Crystal; Space group; System; Functional; Result
LaZnSi; No. 109; neutral missing Si atom, cell size N_atoms = 30; PBEsol; density of states within about 0.4 eV of the Fermi level 0.670 states/eV per atom
Sc3Fe8Ga; No. 8; Co atom occupying a Fe lattice site (site 1 of 4), 1/24 substitution; r²SCAN+rVV10; "density of states within about 0.4 eV of the Fermi level 0.696 states/eV per atom; spin polarisation near the Fermi level -35.89 %; net spin moment of the cell 47.19 μB; largest spin moment on one atom 2.567 μB"
Ru2Al3; No. 139; Pb atom occupying a Ru lattice site, 1/18 substitution; PBEsol; density of states within about 0.4 eV of the Fermi level 0.254 states/eV per atom
Au4AgCu2; No. 55; -; r2SCAN; density of states within about 0.4 eV of the Fermi level 0.296 states/eV per atom
Ga4NAs3; No. 38; neutral missing Ga atom (next to 2 N), cell size N_atoms = 32; HSE12s; density of states within about 0.4 eV of the Fermi level 0.241 states/eV per atom
WNi7; No. 187; Co atom occupying a Ni lattice site (site 3 of 3), 1/21 substitution; r²SCAN+rVV10; density of states within about 0.4 eV of the Fermi level 1.268 states/eV per atom
Pt4SSe7; No. 156; -; r²SCAN+D3(BJ); density of states within about 0.4 eV of the Fermi level 0.182 states/eV per atom
Zr3S; Cmcm; -; HSE06; density of states within about 0.4 eV of the Fermi level 0.458 states/eV per atom
Sr2MgIr4Sb3; No. 115; -; r2SCAN; density of states within about 0.4 eV of the Fermi level 0.483 states/eV per atom
AlB2-type ZrB2; No. 191; Pb atom occupying a Zr lattice site, 1/8 substitution; LDA; density of states within about 0.4 eV of the Fermi level 0.153 states/eV per atom
La2Rh3AuGa4; No. 115; -; PBEsol; density of states within about 0.4 eV of the Fermi level 0.715 states/eV per atom
Hf3Fe2In; No. 123; -; LDA; density of states within about 0.4 eV of the Fermi level 0.707 states/eV per atom
Ni3InSnS2; No. 166; neutral missing In atom, cell size N_atoms = 28; SCAN; density of states within about 0.4 eV of the Fermi level 0.441 states/eV per atom
IrPt2Al3; No. 69; Zn atom occupying an Al lattice site (next to 4 Al, 2 Ir and 6 Pt), 1/12 substitution; HSE06; density of states within about 0.4 eV of the Fermi level 0.175 states/eV per atom
HfZrPtTe6; No. 156; neutral missing Te atom (site 4 of 6), cell size N_atoms = 36; LDA; density of states within about 0.4 eV of the Fermi level 0.357 states/eV per atom
CaPt2In7; No. 139; -; r2SCAN; density of states within about 0.4 eV of the Fermi level 0.338 states/eV per atom